Computed values

Compound	Symmetry	System	measured	Theory	Remark	Result
Ga5AlN4As2	Cm	-	-	PBEsol	-	E_form -0.39 eV per atom
ScHf3C2Se2	P3m1	-	-	PBEsol	-	V/N 15.5 A^3/atom
HgAl4As4Se	R3m	lattice parameters set to HgGa4As4Se values	-	SCAN	-	effective mass of electrons 0.12 m_0
Al3InP4S12Se4	P1	-	-	HSE06	-	computed electronic band gap 3.12 eV
TaCo intermetallic	Pnma	-	-	PBEsol	-	elastic Debye temperature θ_D 327.9 K
MoMnIrGe	F-43m	-	-	r2SCAN	doubtful	V/N 14.0 A^3/atom
titanium disulphide	R-3m	pressurized to 3 GPa	TiS2 (C6, P-3m1) at ambient pressure: density = 3.27 g/cm³	r2SCAN+D3(BJ)	-	length of lattice vector a 3.360 Å; c-axis lattice parameter 17.84 Å; volumetric mass density 3.198 g/cm³; average nearest-neighbor distance ⟨d_NN⟩ 2.397 Å; minimum first-shell distance around Ti 2.397 Å; longest Ti–X distance (X = first-shell neighbor) 2.397 Å
Zn2CdO3	Cmc21	-	-	MACE-MPA-0+D3(BJ) (machine-learned potential)	-	V/N 13.4 A^3/atom